Calculated properties

r2SCAN+rVV10 gives the etch step (*Si)2(*SiBr)SiBr + H2O(g) → (*Si)2SiBr(OH) + *SiHBr (H2O breaking the Si-Si dimer bond) on Br-terminated Si(100)-(2×1) (one Br per dimer atom) (1.18 nm² surface cell) a zero-point correction to the activation barrier (from the adsorbed state) of -0.11 eV and a zero-point correction to the adsorption energy before reaction of 0.05 eV.

r2SCAN+rVV10 predicts that the reaction O-Sn(NMe2)3* + H2 → O-SnH(NMe2)2* + HNMe2 (co-reactant's ligand exchange; following O-H* + Sn(NMe2)4 → O-Sn(NMe2)3* + HNMe2; the grafted Sn is bonded to one O of the surface) on OH-terminated α-cristobalite SiO₂(101) with 4.9 OH nm⁻² as single silanols (1.63 nm² supercell) has a zero-point correction to the activation barrier (from the adsorbed state) of 0.02 eV, a zero-point correction to the transition-state energy (relative to the separated reactants) of 0.09 eV, a zero-point correction to the adsorption energy before reaction of 0.08 eV and a zero-point correction to the reaction energy (from the separated reactants to the separated products) of 0.20 eV.

r2SCAN+rVV10 gives the etch step SOCl2(g) → Cl (on 1 Ga) + SOCl (on 1 As) (SOCl2 breaking its S-Cl bond) on unpassivated GaAs(110) surface (1.35 nm² surface cell) a zero-point correction to the activation barrier (from the adsorbed state) of -0.01 eV, a zero-point correction to the transition-state energy (relative to the separated reactants) of 0.00 eV, a zero-point correction to the adsorption energy before reaction of 0.01 eV and a zero-point correction to the reaction energy (from the separated reactants to the product) of 0.01 eV.

r2SCAN+rVV10 gives the ligand transfer F* + CCl4 → Cl* + CFCl3, which hands Cl to the added Al atom (originally bonded to 5 F) on α-AlF₃(011̄2) with one extra AlF₃ formula unit (1.92 nm² surface cell) a zero-point correction to the activation barrier (from the adsorbed state) of -0.03 eV, a zero-point correction to the transition-state energy (relative to the separated reactants) of 0.00 eV, a zero-point correction to the adsorption energy before reaction of 0.02 eV and a zero-point correction to the reaction energy (from the separated reactants to the separated products) of 0.01 eV.